First-principles data

- SiHFCl⁻ formation by electron attachment to gas-phase SiHFClI with loss of a neutral iodine atom: CCSD(T)//ωB97X-D3(BJ) (remark: not checked against measurements) 0 K thermochemical threshold energy 1.16 eV